Relaxed structures from a DFT study of Cd on Si's site at the 30° Shockley partial in Si (Fd-3m)

They can include metastable forms and reference structures, such as a clean host or a free molecule. Learned potentials proposed many of the starting structures, and made any amorphous part.

The defect in the perfect supercell (CdSi575, charge +1, net moment 3 μB), relaxed in r2SCAN:
576
Lattice="20.0042 -18.8602 0 20.0042 18.8602 0 0 0 15.3993" pbc="T T T"
Si 20.005 -16.501 0.001
Si 22.228 -15.717 0.001
Si 15.559 -13.355 0.001
Si 22.225 -13.36 0.001
Si 17.783 -12.572 0.001
Si 24.448 -12.576 0.001
Si 11.114 -10.215 0
Si 17.781 -10.214 0
Si 24.445 -10.219 0.001
Si 13.336 -9.43 0
Si 20.005 -9.429 0
Si 26.67 -9.433 0.003
Si 13.336 -7.072 0
Si 20.001 -7.072 0
Si 26.641 -7.075 0.012
Si 8.892 -6.287 0
Si 15.558 -6.287 0
Si 22.223 -6.285 0.001
Si 28.865 -6.282 0.021
Si 8.891 -3.929 0
Si 15.559 -3.93 0
Si 22.224 -3.928 0
Si 35.566 -3.923 0.006
Si 4.447 -3.143 0
Si 11.114 -3.145 0
Si 17.781 -3.145 0
Si 24.446 -3.141 0.001
Si 31.103 -3.11 0.023
Si 4.446 -0.786 0
Si 11.114 -0.787 0
Si 17.782 -0.787 0
Si 24.447 -0.784 0
Si 31.109 -0.751 0.014
Si 37.79 -0.781 0.002
Si 0.004 0.002 0.001
Si 6.669 -0.002 0
Si 13.336 -0.002 -0.001
Si 20.004 -0.001 0
Si 26.669 0.004 0.001
Si 33.342 0.005 0.003
Si 6.667 2.355 0.001
Si 13.336 2.355 0
Si 20.005 2.357 0
Si 26.671 2.361 0
Si 33.342 2.365 0.002
Si 8.89 3.138 0.001
Si 15.56 3.137 0
Si 22.227 3.144 0
Si 28.892 3.148 0.001
Si 35.566 3.147 0.001
Si 8.888 5.495 0.002
Si 15.562 5.494 0.001
Si 22.228 5.501 0
Si 28.894 5.505 0
Si 11.112 6.28 0.001
Si 17.784 6.283 0.001
Si 24.45 6.288 0
Si 31.118 6.288 0
Si 11.109 8.639 0.007
Si 17.788 8.64 0.001
Si 24.451 8.645 0
Si 13.346 9.391 0.013
Si 20.009 9.429 0
Si 26.673 9.431 0
Si 20.011 11.786 0
Si 26.674 11.788 0
Si 15.598 12.578 0.014
Si 22.232 12.574 -0.001
Si 22.228 14.931 0
Si 17.787 15.72 0.001
Si 13.435 11.718 0.155
Si 18.894 -15.715 1.926
Si 18.892 -13.358 1.926
Si 25.559 -13.362 1.926
Si 14.448 -12.571 1.926
Si 21.115 -12.574 1.926
Si 14.448 -10.214 1.925
Si 21.113 -10.217 1.926
Si 27.78 -10.221 1.927
Si 10.003 -9.43 1.925
Si 16.671 -9.429 1.925
Si 23.335 -9.431 1.927
Si 10.003 -7.072 1.924
Si 16.669 -7.072 1.925
Si 23.324 -7.074 1.929
Si 30.004 -7.08 1.927
Si 12.225 -6.287 1.924
Si 18.891 -6.287 1.925
Si 25.542 -6.284 1.937
Si 5.558 -3.929 1.925
Si 12.225 -3.93 1.924
Si 18.892 -3.93 1.925
Si 25.556 -3.927 1.926
Si 32.235 -3.922 1.927
Si 7.78 -3.144 1.925
Si 14.447 -3.144 1.924
Si 21.114 -3.143 1.925
Si 27.779 -3.14 1.927
Si 34.455 -3.137 1.929
Si 1.114 -0.784 1.926
Si 7.78 -0.787 1.925
Si 14.447 -0.787 1.924
Si 21.115 -0.786 1.925
Si 27.78 -0.781 1.927
Si 34.454 -0.78 1.928
Si 3.337 0 1.925
Si 10.002 -0.003 1.925
Si 16.67 -0.003 1.925
Si 23.337 0.001 1.925
Si 29.997 0.02 1.938
Si 36.677 0.003 1.926
Si 3.334 2.357 1.926
Si 10.002 2.353 1.926
Si 16.672 2.354 1.925
Si 23.338 2.358 1.925
Si 30.003 2.374 1.93
Si 36.676 2.361 1.926
Si 5.557 3.141 1.926
Si 12.224 3.137 1.925
Si 18.893 3.141 1.925
Si 25.56 3.145 1.925
Si 32.229 3.148 1.927
Si 12.225 5.494 1.927
Si 18.895 5.499 1.925
Si 25.561 5.502 1.925
Si 32.23 5.505 1.925
Si 7.778 6.283 1.926
Si 14.453 6.263 1.932
Si 21.117 6.286 1.925
Si 27.783 6.289 1.925
Si 14.461 8.617 1.943
Si 21.119 8.643 1.925
Si 27.784 8.646 1.924
Si 9.998 9.425 1.929
Si 16.675 9.427 1.924
Si 23.34 9.431 1.925
Si 16.7 11.785 1.943
Si 23.341 11.788 1.925
Si 18.916 12.577 1.932
Si 25.563 12.574 1.924
Si 18.898 14.934 1.927
Si 21.12 15.719 1.925
Si 32.224 -6.282 1.951
Si 11.114 -10.214 3.85
Si 17.78 -10.215 3.85
Si 13.336 -9.429 3.85
Si 13.335 -7.072 3.849
Si 8.893 -6.287 3.849
Si 15.557 -6.287 3.849
Si 28.891 -6.286 3.85
Si 8.891 -3.93 3.849
Si 15.558 -3.929 3.849
Si 28.895 -3.929 3.849
Si 4.448 -3.143 3.85
Si 11.114 -3.145 3.85
Si 17.781 -3.145 3.849
Si 11.114 -0.788 3.85
Si 17.782 -0.788 3.849
Si 6.669 -0.001 3.85
Si 13.336 -0.004 3.85
Si 20.003 -0.001 3.85
Si 20.005 2.356 3.85
Si 22.227 3.144 3.85
Si 22.228 5.501 3.849
Si 24.45 6.288 3.85
Si 24.452 8.645 3.849
Si 13.334 9.426 3.85
Si 26.673 9.432 3.849
Si 26.675 11.789 3.849
Si 15.562 12.577 3.85
Si 20.005 -16.502 3.85
Si 22.227 -15.717 3.85
Si 15.559 -13.357 3.85
Si 22.226 -13.36 3.85
Si 17.781 -12.572 3.85
Si 24.448 -12.575 3.85
Si 24.447 -10.218 3.851
Si 20.003 -9.43 3.85
Si 26.669 -9.431 3.851
Si 19.998 -7.073 3.851
Si 26.668 -7.074 3.851
Si 22.219 -6.285 3.854
Si 22.225 -3.929 3.85
Si 35.567 -3.926 3.853
Si 24.447 -3.141 3.852
Si 31.116 -3.139 3.851
Si 4.447 -0.786 3.85
Si 24.447 -0.784 3.851
Si 31.118 -0.78 3.851
Si 37.788 -0.783 3.851
Si 0.002 0.002 3.85
Si 26.669 0.003 3.852
Si 33.34 0.004 3.851
Si 6.668 2.356 3.85
Si 13.336 2.353 3.85
Si 26.671 2.36 3.851
Si 33.341 2.362 3.851
Si 8.891 3.14 3.85
Si 15.561 3.133 3.852
Si 35.564 3.146 3.85
Si 28.891 3.152 3.854
Si 8.89 5.497 3.85
Si 15.565 5.489 3.857
Si 28.894 5.508 3.851
Si 11.113 6.282 3.85
Si 17.784 6.283 3.851
Si 31.118 6.289 3.85
Si 11.112 8.639 3.852
Si 17.786 8.641 3.852
Si 20.008 9.43 3.851
Si 13.342 11.784 3.868
Si 20.018 11.786 3.857
Si 22.237 12.575 3.852
Si 22.23 14.932 3.85
Si 17.786 15.719 3.851
Si 18.893 -15.716 5.775
Si 18.892 -13.359 5.775
Si 25.56 -13.361 5.775
Si 14.447 -12.572 5.775
Si 21.115 -12.574 5.775
Si 14.447 -10.215 5.775
Si 21.114 -10.217 5.775
Si 27.782 -10.219 5.774
Si 10.003 -9.429 5.775
Si 16.669 -9.429 5.775
Si 23.336 -9.431 5.775
Si 10.003 -7.072 5.775
Si 16.666 -7.072 5.775
Si 23.335 -7.074 5.774
Si 30.004 -7.075 5.774
Si 12.225 -6.287 5.775
Si 18.887 -6.286 5.775
Si 25.557 -6.286 5.774
Si 32.223 -6.282 5.775
Si 5.559 -3.929 5.775
Si 12.225 -3.93 5.775
Si 18.891 -3.929 5.774
Si 25.56 -3.929 5.775
Si 32.23 -3.925 5.775
Si 7.781 -3.144 5.775
Si 14.447 -3.145 5.774
Si 21.113 -3.142 5.774
Si 27.783 -3.142 5.774
Si 34.453 -3.14 5.775
Si 1.113 -0.785 5.775
Si 7.78 -0.787 5.774
Si 14.448 -0.788 5.775
Si 21.114 -0.785 5.774
Si 27.783 -0.784 5.775
Si 34.453 -0.782 5.775
Si 3.336 0 5.775
Si 10.003 -0.002 5.774
Si 16.671 -0.007 5.774
Si 23.335 0.002 5.774
Si 30.004 0.004 5.775
Si 36.676 0.002 5.775
Si 16.674 2.349 5.775
Si 3.334 2.357 5.775
Si 10.002 2.355 5.775
Si 23.337 2.359 5.774
Si 30.006 2.362 5.775
Si 36.675 2.36 5.775
Si 5.557 3.142 5.775
Si 12.225 3.139 5.775
Si 18.894 3.141 5.775
Si 25.559 3.146 5.775
Si 32.228 3.147 5.775
Si 12.225 5.496 5.775
Si 18.896 5.498 5.775
Si 25.561 5.503 5.775
Si 32.229 5.504 5.775
Si 7.779 6.284 5.775
Si 14.447 6.28 5.775
Si 21.118 6.285 5.775
Si 27.782 6.293 5.775
Si 14.45 8.639 5.775
Si 21.12 8.642 5.775
Si 27.784 8.649 5.775
Si 10 9.428 5.774
Si 16.67 9.43 5.775
Si 23.341 9.431 5.775
Si 16.676 11.788 5.775
Si 23.347 11.787 5.775
Si 18.898 12.576 5.775
Si 25.568 12.575 5.775
Si 18.897 14.933 5.775
Si 21.119 15.719 5.775
Si 20.005 -16.502 7.699
Si 22.227 -15.717 7.699
Si 15.559 -13.357 7.699
Si 22.226 -13.36 7.699
Si 17.782 -12.572 7.699
Si 24.448 -12.575 7.699
Si 11.114 -10.214 7.7
Si 17.78 -10.215 7.699
Si 24.447 -10.218 7.698
Si 13.337 -9.429 7.7
Si 20.003 -9.43 7.699
Si 26.669 -9.431 7.698
Si 13.335 -7.072 7.7
Si 19.998 -7.073 7.698
Si 26.667 -7.074 7.698
Si 8.893 -6.287 7.7
Si 15.557 -6.287 7.7
Si 22.218 -6.285 7.695
Si 28.89 -6.286 7.697
Si 8.891 -3.93 7.7
Si 15.558 -3.929 7.7
Si 22.224 -3.929 7.699
Si 28.895 -3.929 7.7
Si 35.567 -3.926 7.698
Si 4.448 -3.142 7.699
Si 11.114 -3.145 7.7
Si 17.781 -3.145 7.7
Si 24.446 -3.141 7.697
Si 31.116 -3.139 7.699
Si 4.447 -0.786 7.699
Si 11.114 -0.788 7.699
Si 17.782 -0.788 7.7
Si 24.447 -0.784 7.698
Si 31.117 -0.78 7.699
Si 37.788 -0.783 7.699
Si 0.002 0.002 7.699
Si 6.67 -0.001 7.699
Si 13.336 -0.004 7.7
Si 20.003 -0.001 7.7
Si 26.669 0.003 7.697
Si 33.34 0.004 7.699
Si 6.668 2.356 7.699
Si 13.336 2.353 7.699
Si 20.005 2.356 7.7
Si 26.671 2.36 7.699
Si 33.341 2.362 7.699
Si 8.891 3.14 7.699
Si 15.561 3.132 7.697
Si 22.227 3.144 7.7
Si 35.564 3.146 7.699
Si 28.891 3.152 7.695
Si 8.89 5.497 7.699
Si 15.565 5.488 7.693
Si 22.229 5.5 7.7
Si 28.894 5.508 7.698
Si 11.113 6.281 7.699
Si 17.784 6.283 7.699
Si 24.45 6.288 7.7
Si 31.118 6.289 7.699
Si 11.112 8.639 7.697
Si 17.786 8.641 7.698
Si 24.452 8.645 7.7
Si 13.334 9.426 7.7
Si 20.008 9.43 7.699
Si 26.673 9.432 7.7
Si 13.342 11.784 7.682
Si 20.017 11.786 7.693
Si 26.675 11.789 7.7
Si 15.562 12.577 7.7
Si 22.237 12.575 7.697
Si 22.23 14.932 7.699
Si 17.786 15.719 7.699
Si 18.894 -15.715 9.624
Si 18.892 -13.358 9.624
Si 25.559 -13.362 9.623
Si 14.448 -12.571 9.624
Si 21.115 -12.574 9.624
Si 14.448 -10.214 9.624
Si 21.113 -10.217 9.624
Si 27.779 -10.221 9.621
Si 10.003 -9.429 9.625
Si 16.671 -9.429 9.624
Si 23.336 -9.431 9.623
Si 10.003 -7.072 9.625
Si 16.669 -7.072 9.624
Si 23.323 -7.074 9.62
Si 30.002 -7.08 9.621
Si 12.225 -6.287 9.625
Si 18.891 -6.287 9.624
Si 25.541 -6.284 9.611
Si 32.222 -6.282 9.598
Si 5.558 -3.929 9.624
Si 12.225 -3.93 9.625
Si 18.892 -3.93 9.624
Si 25.556 -3.927 9.623
Si 32.234 -3.922 9.623
Si 7.78 -3.144 9.624
Si 14.447 -3.145 9.625
Si 21.114 -3.143 9.624
Si 27.779 -3.139 9.622
Si 34.455 -3.137 9.621
Si 1.114 -0.784 9.624
Si 7.78 -0.787 9.624
Si 14.448 -0.787 9.625
Si 21.115 -0.786 9.624
Si 27.78 -0.781 9.623
Si 34.454 -0.78 9.622
Si 3.337 0 9.624
Si 10.002 -0.004 9.624
Si 16.67 -0.003 9.625
Si 23.337 0.001 9.624
Si 29.997 0.019 9.612
Si 36.677 0.003 9.624
Si 3.334 2.357 9.624
Si 10.001 2.353 9.624
Si 16.672 2.354 9.624
Si 23.338 2.358 9.624
Si 30.003 2.374 9.62
Si 36.676 2.361 9.624
Si 5.557 3.141 9.624
Si 12.224 3.137 9.624
Si 18.893 3.141 9.624
Si 25.56 3.145 9.624
Si 32.229 3.148 9.623
Si 12.225 5.494 9.623
Si 18.895 5.499 9.624
Si 25.561 5.502 9.624
Si 32.23 5.505 9.624
Si 7.778 6.282 9.623
Si 14.452 6.263 9.618
Si 21.117 6.286 9.624
Si 27.783 6.289 9.624
Si 14.46 8.616 9.607
Si 21.119 8.643 9.624
Si 27.784 8.646 9.625
Si 9.998 9.424 9.62
Si 16.674 9.427 9.625
Si 23.34 9.431 9.624
Si 16.698 11.785 9.608
Si 23.342 11.788 9.624
Si 18.915 12.577 9.618
Si 25.563 12.574 9.625
Si 18.898 14.934 9.623
Si 21.12 15.719 9.624
Si 13.432 11.714 11.393
Si 20.005 -16.501 11.549
Si 22.228 -15.717 11.549
Si 15.56 -13.355 11.549
Si 22.225 -13.36 11.549
Si 17.783 -12.572 11.549
Si 24.448 -12.576 11.548
Si 11.114 -10.215 11.55
Si 17.782 -10.214 11.549
Si 24.445 -10.219 11.548
Si 13.337 -9.43 11.549
Si 20.005 -9.429 11.549
Si 26.67 -9.433 11.546
Si 13.336 -7.072 11.549
Si 20.001 -7.072 11.55
Si 26.639 -7.075 11.536
Si 8.892 -6.287 11.549
Si 15.558 -6.287 11.549
Si 22.223 -6.285 11.549
Si 28.861 -6.282 11.524
Si 8.891 -3.929 11.549
Si 15.558 -3.93 11.549
Si 22.224 -3.928 11.549
Si 35.565 -3.923 11.544
Si 4.447 -3.143 11.549
Si 11.114 -3.145 11.549
Si 17.781 -3.145 11.549
Si 24.446 -3.141 11.548
Si 31.103 -3.112 11.528
Si 4.446 -0.786 11.549
Si 11.114 -0.787 11.549
Si 17.782 -0.787 11.549
Si 24.447 -0.784 11.549
Si 31.109 -0.752 11.536
Si 37.79 -0.782 11.548
Si 0.004 0.002 11.549
Si 6.669 -0.002 11.549
Si 13.336 -0.003 11.55
Si 20.004 -0.001 11.549
Si 26.669 0.004 11.548
Si 33.342 0.005 11.547
Si 6.667 2.355 11.549
Si 13.336 2.355 11.55
Si 20.005 2.357 11.549
Si 26.671 2.361 11.549
Si 33.342 2.365 11.548
Si 8.89 3.138 11.549
Si 15.56 3.137 11.55
Si 22.227 3.144 11.549
Si 28.892 3.148 11.549
Si 35.566 3.147 11.549
Si 8.888 5.495 11.548
Si 15.563 5.494 11.549
Si 22.228 5.501 11.549
Si 28.894 5.505 11.55
Si 11.112 6.279 11.548
Si 17.784 6.283 11.549
Si 24.45 6.288 11.549
Si 31.118 6.288 11.549
Si 11.108 8.638 11.542
Si 17.788 8.64 11.549
Si 24.451 8.645 11.549
Si 13.345 9.388 11.536
Si 20.009 9.429 11.549
Si 26.673 9.431 11.549
Si 20.011 11.786 11.549
Si 26.674 11.788 11.549
Si 15.595 12.578 11.538
Si 22.232 12.574 11.55
Si 22.229 14.931 11.549
Si 17.786 15.72 11.549
Si 28.887 -3.922 11.551
Si 18.9 -15.709 13.475
Si 18.895 -13.353 13.474
Si 25.55 -13.37 13.474
Si 14.448 -12.573 13.474
Si 21.119 -12.571 13.474
Si 14.448 -10.215 13.474
Si 21.115 -10.214 13.474
Si 27.76 -10.242 13.474
Si 10.003 -9.43 13.474
Si 16.67 -9.43 13.474
Si 23.339 -9.429 13.474
Si 10.003 -7.072 13.474
Si 16.669 -7.072 13.474
Si 23.332 -7.072 13.474
Si 29.817 -7.14 13.47
Si 12.225 -6.287 13.474
Si 18.891 -6.287 13.474
Si 25.556 -6.283 13.474
Cd 32.225 -6.279 13.476
Si 5.558 -3.929 13.474
Si 12.225 -3.93 13.474
Si 18.892 -3.929 13.474
Si 25.555 -3.926 13.474
Si 32.227 -3.728 13.476
Si 7.78 -3.144 13.474
Si 14.447 -3.145 13.474
Si 21.114 -3.143 13.474
Si 27.776 -3.137 13.474
Si 34.478 -3.113 13.475
Si 1.111 -0.786 13.474
Si 7.78 -0.787 13.474
Si 14.448 -0.787 13.474
Si 21.115 -0.786 13.474
Si 27.779 -0.78 13.474
Si 34.469 -0.753 13.475
Si 3.334 -0.003 13.474
Si 10.003 -0.002 13.474
Si 16.671 -0.003 13.474
Si 23.337 0.001 13.474
Si 30.002 0.005 13.475
Si 36.692 0.018 13.475
Si 3.33 2.354 13.474
Si 10.002 2.355 13.474
Si 16.672 2.354 13.474
Si 23.338 2.359 13.474
Si 30.004 2.365 13.475
Si 36.681 2.373 13.475
Si 5.553 3.134 13.474
Si 12.225 3.14 13.474
Si 18.893 3.141 13.474
Si 25.56 3.145 13.474
Si 32.229 3.144 13.475
Si 12.225 5.499 13.474
Si 18.895 5.498 13.474
Si 25.561 5.503 13.474
Si 32.229 5.503 13.474
Si 7.77 6.264 13.474
Si 14.45 6.278 13.475
Si 21.117 6.286 13.474
Si 27.783 6.289 13.474
Si 14.458 8.637 13.475
Si 21.119 8.643 13.474
Si 27.784 8.646 13.474
Si 9.985 9.393 13.474
Si 16.678 9.424 13.475
Si 23.341 9.43 13.474
Si 16.679 11.78 13.475
Si 23.342 11.788 13.474
Si 18.9 12.574 13.474
Si 25.564 12.574 13.474
Si 18.893 14.931 13.475
Si 21.117 15.717 13.474
Si 28.888 -3.922 15.397
